Calculated properties

Crystal	Space group	Method	Mean density of states in a window of roughly ±0.2 eV centred on EF [states/eV per atom]
GaAl3Sb4	Pmm2	PBEsol	0.596
HfHg2	Fd-3m	vdW-DF-cx	1.098